formula, space group, system, theory, remark, result
Al at the Σ9 symmetric tilt GB in fcc Cu with boundary plane (114) and tilt axis [1-10], -, "occupying Cu lattice sites, 3.69 solutes per nm²", r2SCAN + Landauer transport, this method missed its lab check on pure metals' clean boundaries; a lower structure may exist; may not be converged, excess specific resistance relative to the clean boundary 0.074 fΩ m²; RA product 0.192 fΩ m²; average electron reflection coefficient 17.8 %; areal Landauer conductance 0.9307 ×10¹⁵ S/m²
the reaction RuF5(g) + 5/2 H2O(g) → Ru(s) + 5/4 O2(g) + 5 HF(g), -, -, CCSD(T) with measured sublimation enthalpies, -, ΔH(298 K) of reaction 0.22 eV
the aqueous cleavage of the Si-O bond of Si(NH2)(OH)2-OSiH3 (a cluster model of silicon oxynitride) by water (helped by H3PO4), -, "3 further explicit waters, etchant at 1 mol/L, associative path", r2SCAN-D4/SMD//B3LYP-D4, this method missed its lab check, "ΔGRC relative to isolated reactants (T = 25 °C) -8.8 kJ mol⁻¹; Gibbs free energy of the first transition state (Si-O bond formation) relative to the separated reactants at 25 °C 5.8 kJ mol⁻¹; G_rel of the 1st intermediate (adduct, T = 25 °C, referenced to separated reactants) -3.0 kJ mol⁻¹; second-intermediate free energy referenced to the free reactants (adduct, 25 °C) -11.3 kJ mol⁻¹; Gibbs energy of the third reaction intermediate (adduct) minus the summed Gibbs energies of the individual reactants at 25 °C 8.5 kJ mol⁻¹; fourth transition-state free energy with respect to infinitely separated reactants (silicon–oxygen bond cleavage, 25 °C) 30.8 kJ mol⁻¹"
loss of O⁻ from ReO3F on gas-phase electron attachment to leave neutral ReO2F, -, -, B2GP-PLYP-D3(BJ)//ωB97X-D3(BJ), not checked against measurements, thermochemical reaction threshold ΔE(0 K) 4.74 eV
zinc-blende gallium(III) arsenide, F-43m, "gallium vacancy defect, charge 0, spin 3/2, about C3v symmetry, nucleus: As with 3 Ga at 2.46 Å, with the most spin", PBEsol on HSE06 geometries, "not a gapped ground state in this method; rough, as it's sensitive to the k-mesh", ⁷⁵As NQCC 81.6 MHz
amorphous SiO2 with 4.1 OH per nm², -, "HfI4 adsorbed on a full inhibitor layer of acetic acid (bound by AcOH + OH* → C2H3O2* + H2O; 3.4 per nm²), 1.45 nm² cell", r2SCAN+rVV10, one patch of a glass that a learned potential made; the slab has a lower form, "nearest-neighbour distance from the molecule's Hf to inhibitor O 2.18 Å; z(Hf, precursor) − z(top heavy atom, undisturbed layer) -0.1 Å; net charge of the adsorbed molecule by Bader charge analysis -0.02 e"
first transition state in the aqueous cleavage of the Si-Si bond of Si(SiH3)(CH3)(OH)-SiH3 (a cluster model of silicon with carbon) by HF2⁻, -, "3 further explicit waters, etchant at 1 mol/L, associative path; at this point: Si-F forms", ωB97M-V/SMD//B3LYP-D4, -, Wiberg bond index (WBI) for the Si-Si bond to the departing group 0.93; intrinsic atomic orbital partial charge on the central silicon atom 1.00 e; leaving Si atom charge (IAO) 0.34 e; Si-F WBO (bond being formed) 0.22
"initially bare Si(100), with buckled dimers (p(2×2)), after adsorbing 5.1 HF per nm²", -, 1.18 nm² cell, r2SCAN+rVV10, "a rebuilt layer, which a real surface needn't reach; from a provisional projection", "⟨ICOHP⟩ of intact Si–Si back bonds, before modification, surface Si sites taking up 1 added H -5.59 eV; mean ICOHP of the intact Si–Si back bonds after modification, for surface Si bonded to 1 added H -5.42 eV"
w-ZnO with 4.17% S on the anion sublattice, -, fully relaxed Zn48O46S2 supercell, DFT-r2SCAN, not checked against measurements, "κ⊥ (static, perpendicular to c, fixed strain) 8.94; clamped static relative permittivity along the c axis 9.85"
"La- and Cl-doped o-ZrO2 (Pca2₁), La on 3.12% of cation sites and Cl on 1.56% of anion sites", -, "zero stress, one Zr31LaO63Cl special quasirandom structure (SQS)", DFT-HSE06, not checked against measurements, "BH 192 GPa; isotropic aggregate shear modulus, (GV + GR)/2 101 GPa"
HCHO on the bare molybdenum (110) surface, -, associative (non-dissociative) adsorption at 0.89 nm⁻², r2SCAN+rVV10, -, d_min(C_ads-Mo_surf) 2.27 Å; d_min(O_ads-Mo_surf) 2.07 Å; d_min(H_ads-Mo_surf) 2.08 Å; largest adsorption-induced change in C-O bond length 0.234 Å; largest adsorption-induced change in C-H bond length 0.033 Å
aqueous cleavage of the B-O bond of [B(OH)2F-OSiH3]⁻ (a cluster model of borosilicate glass) by water (helped by H3PO4), -, "3 additional explicit water molecules, 1 M etchant, dissociative pathway", ωB97M-V/C-PCM//B3LYP-D4, this method missed its lab check; the change with temperature is unreliable, log10(k_Eyring/s⁻¹) per bond at 80 °C with 1 mol/L etchant 8.6; log10(k_Eyring/s⁻¹) per bond at 160 °C with 1 mol/L etchant 7.8